First-principles data

gas-phase reaction BH2OC(CF3)(CHC(CF3)(O)) → BOC(CF3)(CHC(CF3)(O)) + H2 by RPBE//PBE0-D3(BJ) (remark: not checked against measurements) -> reaction enthalpy at 298 K 191.0 kJ/mol
the gas-phase ligand exchange GeH4 + Al(CH3)3 → GeH3CH3 + AlH(CH3)2 by CCSD(T)//ωB97X-D3(BJ) (remark: not checked against measurements) -> reaction enthalpy at 298 K 13.9 kJ/mol
gas-phase reaction Zr(OEt)4 + HF → ZrF(OEt)3 + EtOH by ωB97M(2)//PBE0-D3(BJ) (remark: not checked against measurements) -> reaction enthalpy at 298 K -45.8 kJ/mol
the gas-phase reaction Ti(NMe2)(OMe)3 → TiH(OMe)3 + MeN=CH2 by ωB97M-V//PBE0-D3(BJ) (remark: not checked against measurements) -> reaction enthalpy at 298 K 178.1 kJ/mol, Gibbs energy of reaction at 298 K and 1 bar 130 kJ/mol, Gibbs energy of reaction at 500 K and 1 bar 95 kJ/mol, Gibbs energy of reaction at 700 K and 1 bar 60 kJ/mol
SiH(CH₃)₃ + Zn(C₂H₅)₂ → SiH(CH₂CH₃)(CH₃)₂ + Zn(C₂H₅)(CH₃) (gas-phase ligand exchange) by PW6B95-D3(BJ)//ωB97X-D3(BJ) (remark: not checked against measurements) -> reaction enthalpy at 298 K -8.6 kJ/mol
gas-phase reaction HCl → Cl + H by r2SCAN-D4//PBE0-D3(BJ) (remark: not checked against measurements) -> reaction enthalpy at 298 K 427.4 kJ/mol
NbI₅ + CH₃ → NbI₄ + CH₃I (abstraction, gas phase) by PW6B95-D3(BJ)//ωB97X-D3(BJ) (remark: the same calculation in ωB97M-V missed its lab check on transition metals' reaction enthalpies) -> reaction enthalpy at 298 K -103.1 kJ/mol
gas-phase reaction SeH(NCO) → Se + HNCO by PBE0-D3(BJ) (remark: not checked against measurements) -> reaction enthalpy at 298 K 101.7 kJ/mol, reaction entropy at 298 K and 1 bar 111 J/(mol K)
gas-phase reaction Mo(iPr-amd)3 + H2 → MoH(iPr-amd)2 + HiPr-amd, iPr-amd: N,N'-diisopropylacetamidinato by ωB97M-V//PBE0-D3(BJ) (remark: not checked against measurements) -> reaction enthalpy at 298 K 176.6 kJ/mol, Gibbs energy of reaction at 298 K and 1 bar 137 kJ/mol, Gibbs energy of reaction at 500 K and 1 bar 110 kJ/mol, Gibbs energy of reaction at 700 K and 1 bar 84 kJ/mol
the gas-phase reaction SiCl3OC(CH3)(CHC(CH3)(O)) → CH3CCC(CH3)O + SiCl3OH by rev-vdW-DF2//PBE0-D3(BJ) (remark: not checked against measurements) -> reaction enthalpy at 298 K 149.9 kJ/mol
gas-phase reaction BiH2(NCO) → BiH + HNCO by ωB97M-V//PBE0-D3(BJ) (remark: not checked against measurements; spin-orbit coupling is treated only roughly) -> reaction enthalpy at 298 K 18.9 kJ/mol, Gibbs energy of reaction at 298 K and 1 bar -18 kJ/mol, Gibbs energy of reaction at 500 K and 1 bar -44 kJ/mol, Gibbs energy of reaction at 700 K and 1 bar -70 kJ/mol
gas-phase reaction Sb(vinyl)3 → SbH(vinyl)2 + C2H2 by ωB97M-V//PBE0-D3(BJ) (remark: not checked against measurements) -> reaction enthalpy at 298 K 158.3 kJ/mol, Gibbs energy of reaction at 298 K and 1 bar 115 kJ/mol, Gibbs energy of reaction at 500 K and 1 bar 84 kJ/mol, Gibbs energy of reaction at 700 K and 1 bar 53 kJ/mol
gas-phase reaction GaMe2(tBu) → GaHMe2 + Me2C=CH2 by r2SCAN-D4//PBE0-D3(BJ) (remark: not checked against measurements) -> reaction enthalpy at 298 K 82.7 kJ/mol
gas-phase reaction Ru(Me-amd)2(CO)2 → Ru(Me-amd)(CO)2 + Me-amd, Me-amd: N,N'-dimethylacetamidinate by PBE0-D3(BJ) (remark: not checked against measurements) -> reaction enthalpy at 298 K 287.0 kJ/mol, reaction entropy at 298 K and 1 bar 220 J/(mol K)
gas-phase reaction SnCl3(NEtMe) → SnCl3(NHMe) + C2H4 by r2SCAN-D4//PBE0-D3(BJ) (remark: not checked against measurements) -> reaction enthalpy at 298 K 87.5 kJ/mol
gas-phase reaction Ru(EtCp)(dmpd) + HF → Ru(dmpd)F + EtCpH, dmpd: 2,4-dimethylpentadienyl by PBE0-D3(BJ) (remark: not checked against measurements) -> reaction enthalpy at 298 K 205.2 kJ/mol, reaction entropy at 298 K and 1 bar 64 J/(mol K)